Computed values

Sr₂Ag₃ZnAl₄ (#21), substitutional Li on the Ag site (Li_{Ag}) (4-fold site), 1 in 9; DFT (r2SCAN); a: 6.345 angstrom; cell parameter along the b axis: 6.309 angstrom; length of lattice vector c: 10.87 angstrom; average distance from the dopant site to its 4 nearest neighbors: 2.692 angstrom; ΔV/V (per-atom volumes): 0.255 %
Ni₇GaP₂ (#139); DFT (r2SCAN); a: 3.606 angstrom; length of lattice vector c: 17.54 angstrom; ρ: 7.899 g/cc; avg. NN distance rNN: 2.274 angstrom; minimum interatomic distance: 2.195 angstrom
KNaZn₃O₄ (#8); DFT (r2SCAN); a: 11.80 angstrom; cell parameter along the b axis: 3.365 angstrom; length of lattice vector c: 8.338 angstrom
MnSbS₂Cl (#62), substitutional Se on the S site (Se_{S}) (5-fold site), 1 in 16; DFT (r2SCAN) (remark: not the ground state); a: 9.559 angstrom; cell parameter along the b axis: 3.821 angstrom; length of lattice vector c: 12.41 angstrom; average distance from the dopant site to its 5 nearest neighbors: 2.836 angstrom; ΔV/V (per-atom volumes): 0.684 %
Sc12FeAl3 (P4/mmm), Zr substituting for Sc (site 2 of 5), 1 in 24; DFT (PBEsol); a: 4.354 angstrom; length of lattice vector c: 17.30 angstrom; average distance from the dopant site to its 12 nearest neighbors: 3.063 angstrom; ΔV/V (per-atom volumes): -0.262 %
Ca₃Y (#129); DFT (r2SCAN); a: 3.879 angstrom; length of lattice vector c: 21.44 angstrom
CaAg4Al6 (P-6m2); DFT (r2SCAN); a: 7.443 angstrom; length of lattice vector c: 4.198 angstrom
InAl₅N₅As (#156), substitutional S on the N site (S_{N}) (site 1 of 5), 1 in 15; DFT (r2SCAN); a: 3.341 angstrom; length of lattice vector c: 16.45 angstrom; average distance from the dopant site to its 4 nearest neighbors: 2.354 angstrom; ΔV/V (per-atom volumes): 3.496 %
Cr₃As (#223); DFT (PBEsol); a: 4.519 angstrom
Ga₇AlAs₈ (#35), substitutional Si on the As site (Si_{As}) (site 1 of 4), 1 in 16; DFT (r2SCAN); a: 7.981 angstrom; cell parameter along the b axis: 16.04 angstrom; length of lattice vector c: 5.676 angstrom; average distance from the dopant site to its 4 nearest neighbors: 2.387 angstrom; ΔV/V (per-atom volumes): -0.221 %
Ca₃Pt₄Si₂ (#12), substitutional Ga on the Si site (Ga_{Si}), 1 in 6; DFT (r2SCAN); a: 10.62 angstrom; cell parameter along the b axis: 4.257 angstrom; length of lattice vector c: 8.411 angstrom; average distance from the dopant site to its 4 nearest neighbors: 2.544 angstrom; ΔV/V (per-atom volumes): 0.575 %
LiZnBO₃ (#2); DFT (r2SCAN); a: 5.060 angstrom; cell parameter along the b axis: 6.004 angstrom; length of lattice vector c: 7.991 angstrom
Si₂CN₄ (#7), substitutional Se on the Si site (Se_{Si}), 1 in 8; DFT (r2SCAN); a: 7.185 angstrom; cell parameter along the b axis: 5.439 angstrom; length of lattice vector c: 4.873 angstrom; average distance from the dopant site to its 4 nearest neighbors: 1.978 angstrom; ΔV/V (per-atom volumes): -1.618 %
LaScPt2Ge2 (C2/m); DFT (PBEsol); a: 7.562 angstrom; cell parameter along the b axis: 4.353 angstrom; length of lattice vector c: 7.058 angstrom; ρ: 10.28 g/cc; avg. NN distance rNN: 2.696 angstrom; average distance from La to its 14 nearest neighbors: 3.321 angstrom
PoO2 (Fm-3m); DFT (r2SCAN); a: 5.453 angstrom [experimental value: a = 5.69 Å (fluorite structure)]
Sr₂CoNbO₆ (#225), substitutional Hf on the Nb site (Hf_{Nb}), 1 in 4; DFT (r2SCAN) (remark: doubtful: the cells may be in different spin or electronic states, so their differences needn't come from the stated change); a: 7.929 angstrom; average distance from the dopant site to its 6 nearest neighbors: 2.055 angstrom; ΔV/V (per-atom volumes): 6.604 %
InSbSe, two-dimensional crystal; DFT (r2SCAN); a: 4.082 angstrom; cell parameter along the b axis: 6.884 angstrom; thickness excluding van der Waals radii: 4.234 angstrom
Hf₆FeIn₂ (#189); DFT (r2SCAN); a: 8.000 angstrom; length of lattice vector c: 3.353 angstrom
RuIr (#141); DFT (r2SCAN); a: 3.820 angstrom; length of lattice vector c: 7.633 angstrom
SrPdCuGe2 (I-4m2), Zn substituting for Ge, 1 in 10; DFT (r2SCAN); a: 4.350 angstrom; length of lattice vector c: 10.20 angstrom; average distance from the dopant site to its 5 nearest neighbors: 2.613 angstrom; ΔV/V (per-atom volumes): 0.484 %
BeZnS₂, (010)-cut slab, about 7 Å thick ({110} on the underlying cubic axes); DFT (PBEsol); a: 6.274 angstrom; cell parameter along the b axis: 11.91 angstrom; avg. NN distance rNN: 2.106 angstrom; thickness excluding van der Waals radii: 5.845 angstrom
B2 TiCo (Pm-3m), Ag substituting for Ti, 12.5% Ag; DFT (r2SCAN) (remark: doubtful); a: 2.986 angstrom; average distance from the dopant site to its 8 nearest neighbors: 2.668 angstrom; ΔV/V (per-atom volumes): -0.291 %
PrSn2 (Cmmm); DFT (PBEsol); a: 4.525 angstrom; cell parameter along the b axis: 14.79 angstrom; length of lattice vector c: 4.645 angstrom; ρ: 8.080 g/cc; avg. NN distance rNN: 3.177 angstrom; minimum interatomic distance: 3.169 angstrom
Sc₂VAsO₈ (#119); hybrid DFT (HSE06); a: 6.765 angstrom; length of lattice vector c: 6.119 angstrom; ρ: 4.078 g/cc; avg. NN distance rNN: 1.766 angstrom; average distance from Sc to its 8 nearest neighbors: 2.241 angstrom
D022 VPd₃ (#139), substitutional Mo on the vanadium site (Mo_{V}), 1 in 8; DFT (r2SCAN); a: 3.853 angstrom; length of lattice vector c: 7.827 angstrom; average distance from the dopant site to its 12 nearest neighbors: 2.736 angstrom; ΔV/V (per-atom volumes): 0.622 %
RhPtGe (#216); DFT (r2SCAN); a: 5.753 angstrom; ρ: 12.93 g/cc; avg. NN distance rNN: 2.491 angstrom; minimum interatomic distance: 2.491 angstrom
Ti₃Al (#139), substitutional Pb on the Al site (Pb_{Al}), 1 in 9; DFT (r2SCAN); a: 3.962 angstrom; length of lattice vector c: 8.592 angstrom; average distance from the dopant site to its 12 nearest neighbors: 2.945 angstrom; ΔV/V (per-atom volumes): 1.315 %
LaRhSn3 (I4mm); DFT (r2SCAN); a: 4.784 angstrom; length of lattice vector c: 10.96 angstrom
Sr₂Ag₃Zn (#69); DFT (r2SCAN); a: 8.380 angstrom; cell parameter along the b axis: 9.325 angstrom; length of lattice vector c: 16.19 angstrom
BaGd₂PdO₅ (#127), substitutional Ca on the Ba site (Ca_{Ba}), 1 in 4; DFT (PBEsol); a: 6.535 angstrom; length of lattice vector c: 5.830 angstrom; average distance from the dopant site to its 14 nearest neighbors: 2.998 angstrom; ΔV/V (per-atom volumes): -0.624 %
Pd₃Pb₂Se₂ (#166), substitutional Ge on the Pb site (Ge_{Pb}) (6-fold site), 1 in 8; DFT (r2SCAN); a: 6.011 angstrom; length of lattice vector c: 14.43 angstrom; average distance from the dopant site to its 6 nearest neighbors: 2.704 angstrom; ΔV/V (per-atom volumes): -1.261 %
NaCl (#71), substitutional Se on the Cl site (Se_{Cl}), under +0.75% of biaxial strain in the (110) plane, 1 in 16; DFT (PBEsol); a: 3.990 angstrom; cell parameter along the b axis: 3.997 angstrom; length of lattice vector c: 5.653 angstrom; average distance from the dopant site to its 6 nearest neighbors: 2.914 angstrom; ΔV/V (per-atom volumes): 1.630 %